DFT results

When Pd2CoRb2S4 (Fmmm) is calculated with HSE06, the calculated bandgap is 1.9 eV.
We ran r2SCAN on ScLa2Ge2 (P4/mbm) and found that its calculated bandgap is 0.0 eV.